Calculated properties

Formula & Symmetry & Case & Theory & Result \\
\hline
PdBiAs & P213 & (001) surface, 12.7 Å film & PBEsol & density of states within about 0.2 eV of the Fermi energy 0.406 states/eV per atom \\
Y2ZrP3(100) surface & I4/mmm & d_slab = 9.7 Å & LDA & density of states within about 0.2 eV of the Fermi energy 0.271 states/eV per atom \\
NbV6Mo2 & - & slab model of the (001) surface, roughly 9 angstroms thick, using the ordered phase's crystallographic axes, outermost vanadium atoms replaced by chromium & vdW-DF-cx & density of states within about 0.2 eV of the Fermi energy 1.185 states/eV per atom \\
CrPdP & - & (10-10) film, about 11 Å thick & r2SCAN & density of states within about 0.2 eV of the Fermi energy 0.377 states/eV per atom; spin polarization around the Fermi energy 24.49 %; largest local magnetic moment (spin contribution) 3.473 Bohr magnetons \\
CaY3(11-20) surface & P-6m2 & d_slab = 7.2 Å & LDA & density of states within about 0.2 eV of the Fermi energy 1.925 states/eV per atom \\
Ti5MoC6 & C2/m & (010) surface, 13.7 Å film & MS-B86bl & density of states within about 0.2 eV of the Fermi energy 0.326 states/eV per atom \\
Mg4Pt2Ga3 & - & (100) film, about 14 Å thick (on the ordered crystal's own axes), with Al for the outermost Mg & SCAN+rVV10 & density of states within about 0.2 eV of the Fermi energy 0.325 states/eV per atom \\
Pd2Ni3GeSi3(010) surface & Amm2 & d_slab = 5.4 Å & r2SCAN & density of states within about 0.2 eV of the Fermi energy 0.643 states/eV per atom \\
LaAu4AgGa2 & R-3m & - & r2SCAN+D4 & density of states within about 0.2 eV of the Fermi energy 0.330 states/eV per atom \\
V3Mo2Rh(110) surface & P4/mmm & d_slab = 4.3 Å & HSE06 & density of states within about 0.2 eV of the Fermi energy 0.788 states/eV per atom \\
Ti2Ni2Sn(100) surface & P4_2/mnm & d_slab = 6.7 Å & HSE06 & density of states within about 0.2 eV of the Fermi energy 0.519 states/eV per atom \\
LaNiGe3 & I4mm & (100) surface, 6.6 Å film & HSE06 & density of states within about 0.2 eV of the Fermi energy 0.369 states/eV per atom \\